{"compound": "monoclinic Cd5STe2Se2", "space_group": "Cm, #8", "method": "GGA-PBEsol", "remark": "doubtful: the cell and its end members may not have kept one structure", "energy of mixing from Cd5STe4 and Cd5SSe4 in the C2/m structure [meV/atom]": 6.873}
{"compound": "monoclinic Cd5STeSe3", "space_group": "Cm, #8", "method": "GGA-PBEsol", "remark": "doubtful: the cell and its end members may not have kept one structure", "energy of mixing from Cd5STe4 and Cd5SSe4 in the C2/m structure [meV/atom]": 4.516}